| Compound | Space group | System | Theory | Remark | Result | experimental value |
|---|---|---|---|---|---|---|
| silica | No. 9 | pressure: 6 GPa | PBE+D3(BJ) | - | me* 0.51 m_e | SiO2 (amorphous): electron mass = 0.5 m_e (film, tunnelling effective mass, thermally grown thin oxide, Fowler-Nordheim tunnelling) |
| NbTaMo2O8 | No. 35 | -4.5% equibiaxial strain in (001), other strain components zero | DFT (LDA) | - | electronic DOS in a window of about ±0.4 eV centered on the Fermi energy 0.306 states/eV per atom; average of the two in-plane principal stresses (tension taken as positive) -31.04 GPa | - |
| W2RbO6 | No. 227 | - | DFT-PBE | - | electronic DOS in a window of about ±0.4 eV centered on the Fermi energy 0.501 states/eV per atom | - |
| Ca6ZrO8 | Fm-3m | - | DFT-PBE | - | me* 0.69 m_e | - |
| Ca2AuGaO4 | P4/mmm | - | MACE-MPA-0 (machine-learned potential) | - | bulk modulus K 98 GPa | - |
| Ti2WNbO8 | No. 10 | +2% (010) biaxial strain | DFT-PBEsol | - | calculated bandgap energy 0.00 eV | - |
| Sr2ZrTiO6 | I4/m | +3% biaxial strain in the (110) plane, other dimensions held | DFT-PBE | - | calculated bandgap energy 2.41 eV | - |
| Al4Se3S | No. 8 | - | r2SCAN+D3(BJ) | doubtful | me* 0.47 m_e | - |
| MoTaSe2Te2 | No. 187 | +3.6% equibiaxial strain in (0001), other strain components zero | rev-vdW-DF2 | - | calculated bandgap energy 0.00 eV | - |
| Zr2CIn MAX phase | P63/mmc | - | DFT-r2SCAN | - | stiffness matrix element C33 232.9 GPa; stiffness matrix element C44 80.58 GPa; Poisson's ratio νH in the Hill approximation 0.213; longitudinal acoustic velocity (polycrystalline average) 5.941 km s⁻¹; isotropic aggregate VS 3.588 km s⁻¹; Debye characteristic temperature from elastic data 447.3 K | - |
| 4H-silicon carbide | - | +0.75% (0001) biaxial strain | WC | - | calculated lowest direct bandgap 3.281 eV | unstrained SiC (cubic, F-43m): smallest direct gap = 6.0 eV (300 K) |
| Nb3TaS8 | No. 187 | - | PBE+D3(BJ) | - | cell volume per atom 18.8 A^3/atom | - |